DFT results

WC-type MoN
functional: GGA-PBEsol
density of electronic states g(E) within roughly 0.2 eV on either side of the Fermi level: 0.533 states/eV per atom
⟨v_F⟩: 6.388 10⁵ m/s
energy relative to the P63mc phase: 99.50 meV/atom

InSb3Se3Te3 in Cm
functional: PET-MAD-S 1.6 (machine-learned potential)
remark: doubtful: it includes the strain energy of another functional's geometry
formation enthalpy: -0.19 eV atom⁻¹

Ag5AuSn2 in No. 6
functional: GGA-PBEsol
volume per atom: 18.2 Å3/atom

SnSi7 in No. 38
functional: LDA
frequency of the lowest Γ-point optical mode (negative values denote imaginary frequencies): 64.47 cm-1

tetragonal Nb4N3, (001) biaxial strain, ε = +3%
functional: LDA
density of electronic states g(E) within roughly 0.2 eV on either side of the Fermi level: 0.430 states/eV per atom

PdNi3Al4 in P4/mmm
functional: rSCAN
remark: doubtful: it includes the strain energy of another functional's geometry
formation enthalpy: -0.73 eV atom⁻¹

Mg2CeLa in Fm-3m, +1% biaxial strain in the (001) plane
functional: LDA
density of electronic states g(E) within roughly 0.2 eV on either side of the Fermi level: 3.491 states/eV per atom
⟨v_F⟩: 0.924 10⁵ m/s
spin polarisation in the vicinity of the Fermi level: 66.43 %
largest single-site spin moment (m_max): 0.781 Bohr magnetons

HfVSe4, sheet, on the lattice of HfVS4
functional: GGA-PBEsol
mean nearest-neighbor separation: 2.520 Å
distance between the outermost atomic planes: 3.332 Å
mean Se-site bond distance (CN = 3): 2.554 Å